DFT results

formula	space group	functional	E_form [eV/atom]
Sr6NiIn2	P-62m	GGA-PBEsol	-0.17
Mo3Te3I	R-3	r²SCAN	-0.33
Be2SiS4	I-4	r2SCAN+rVV10	-0.99
NaSiAsS	Amm2	r2SCAN+rVV10	-0.52
Na5Al(PO4)2F2	P-3	r²SCAN	-2.72
CuTcO4	P3121	r2SCAN+U	-1.35
NaInO2	R-3m	r²SCAN	-1.88
Nb3TeIBr3Cl3	Cm	r2SCAN+rVV10	-1.19